Calculated properties

Ti$_{3}$GeC (Pnma) / r2SCAN meta-GGA / ⟨V$_{Bader}$⟩(Ti) 10.7 Å^3 / ⟨V$_{Bader}$⟩(Ge) 23.4 Å^3 / ⟨V$_{Bader}$⟩(C) 13.3 Å^3